Simulation summary

crystal, symmetry, theory, shear modulus G [GPa], Young's modulus [GPa]
Y21CsB28Cl14, "P-3, no. 147", r2SCAN+rVV10, 26, 64
Hf4Y2BaS12, "C2/m, no. 12", r2SCAN+rVV10, 24, 59
Tl2TiF6, P-3m1, r2SCAN+U+rVV10, 14, 37
Al2CuNiTa2, "C2/m, no. 12", r2SCAN meta-GGA, 121, 301